First-principles data

monoclinic Re3Ni7 (C2/m, monoclinic) by r2SCAN meta-GGA → calculated density 13.70 g cm⁻³, energy above the lowest-energy combination of other phases 139 meV atom⁻¹, E_coh per atom 5.43 eV atom⁻¹, density of states at the Fermi energy 0.88 per eV per atom
hexagonal LaHBr2 (P63/mmc, hexagonal) by rev-vdW-DF2 → calculated density 4.93 g cm⁻³, energy above the lowest-energy combination of other phases -42 meV atom⁻¹
LaMg6Ge2 (P-3m1) by r2SCAN meta-GGA → calculated density 3.57 g cm⁻³, energy above the lowest-energy combination of other phases 119 meV atom⁻¹, E_coh per atom 2.69 eV atom⁻¹, density of states at the Fermi energy 0.43 per eV per atom
tetragonal ScZr2Si2 (P4/mbm, tetragonal) by r2SCAN+rVV10 → calculated density 5.04 g cm⁻³, energy above the lowest-energy combination of other phases 21 meV atom⁻¹, E_coh per atom 6.05 eV atom⁻¹, density of states at the Fermi energy 0.66 per eV per atom
LaAsTe (Pnma) by r2SCAN meta-GGA → calculated density 6.54 g cm⁻³, energy above the lowest-energy combination of other phases -47 meV atom⁻¹, E_coh per atom 4.53 eV atom⁻¹
tetragonal Zr5RuSb2 (I4/mcm, tetragonal) by r2SCAN meta-GGA → calculated density 7.66 g cm⁻³, energy above the lowest-energy combination of other phases 74 meV atom⁻¹, E_coh per atom 5.64 eV atom⁻¹, density of states at the Fermi energy 0.96 per eV per atom
1T-SnSe2 (P-3m1) by r2SCAN+rVV10 → calculated density 5.80 g cm⁻³, energy above the lowest-energy combination of other phases -64 meV atom⁻¹, E_coh per atom 3.37 eV atom⁻¹ [lab value: density 6.01 g/cm³ (trigonal), cohesive energy 3.03 eV per atom (heats of formation)]
cubic HfPtSi (F-43m, cubic) by r2SCAN meta-GGA → calculated density 11.92 g cm⁻³, energy above the lowest-energy combination of other phases 54 meV atom⁻¹, E_coh per atom 6.68 eV atom⁻¹
tetragonal Sr8HfTi7O24 (I4mm, tetragonal) by r2SCAN meta-GGA → calculated density 5.43 g cm⁻³, energy above the lowest-energy combination of other phases 10 meV atom⁻¹, E_coh per atom 6.51 eV atom⁻¹
monoclinic YCrOSe2 (C2/m, monoclinic) by r2SCAN meta-GGA → calculated density 5.94 g cm⁻³, energy above the lowest-energy combination of other phases 36 meV atom⁻¹, E_coh per atom 5.19 eV atom⁻¹
tetragonal ordered Mg0.5Cd0.5S (P-4m2, tetragonal) by r2SCAN meta-GGA → calculated density 3.48 g cm⁻³, energy above the lowest-energy combination of other phases 17 meV atom⁻¹, E_coh per atom 3.40 eV atom⁻¹
tetragonal BaLa2MnO5 (P4/mbm, tetragonal) by r2SCAN meta-GGA → calculated density 6.62 g cm⁻³, E_coh per atom 6.17 eV atom⁻¹
LaCu3Cr4O12 (Im-3) by r2SCAN meta-GGA → calculated density 6.23 g cm⁻³, energy above the lowest-energy combination of other phases -5 meV atom⁻¹, E_coh per atom 5.21 eV atom⁻¹
monoclinic KAg7Rh8S16 (Cm, monoclinic) by r2SCAN meta-GGA → calculated density 5.69 g cm⁻³, energy above the lowest-energy combination of other phases 14 meV atom⁻¹, E_coh per atom 4.00 eV atom⁻¹
TiNi3Al2 (P-3m1) by DFT (PBEsol) → calculated density 6.32 g cm⁻³, energy above the lowest-energy combination of other phases 11 meV atom⁻¹, density of states at the Fermi energy 0.59 per eV per atom
CsHg2Bi (Pnma) by r2SCAN meta-GGA → calculated density 6.87 g cm⁻³, energy above the lowest-energy combination of other phases 114 meV atom⁻¹, E_coh per atom 1.18 eV atom⁻¹, density of states at the Fermi energy 0.10 per eV per atom